{"compound": "BaMgCu2", "space_group": "R-3m", "system": "(11-20) surface, 9.0 Å film", "method": "DFT-r2SCAN", "work function [eV]": 2.89}
{"compound": "Sn2Ni2Cu3Ag", "space_group": "R-3m", "system": "(11-20) surface, film thickness 8.6 Å", "method": "DFT-PBEsol", "work function [eV]": 4.58}
{"compound": "Ga6PdPtBa2", "space_group": "R-3m", "system": "(11-20) surface, film thickness 9.8 Å", "method": "DFT-PBEsol", "remark": "doubtful: the cells may differ in a second way, such as a distortion that only some of them made, so their differences needn't come from the stated change", "work function [eV]": 3.90}
{"compound": "Pd2Pt4V", "space_group": "C2/m", "system": "(100) surface, film thickness 8.6 Å", "method": "DFT-PBEsol", "work function [eV]": 4.98}
{"compound": "VCl3", "space_group": "R-3", "system": "sheet, 1 layer", "method": "rev-vdW-DF2", "work function [eV]": 5.97}
{"compound": "In3Au4Pd2", "system": "slab cut parallel to the (001) plane, ca. 8 Å thick, in the ordered crystal's own setting", "method": "DFT-HSE06", "work function [eV]": 4.61}
{"compound": "Zn2Au2Ti", "space_group": "Cmcm", "system": "(010) surface, film thickness 8.6 Å", "method": "DFT-PBEsol", "work function [eV]": 4.43}
{"compound": "Bi4AuPd", "space_group": "P21/c", "system": "(010) surface, film thickness 13.6 Å", "method": "OFR2", "work function [eV]": 4.04}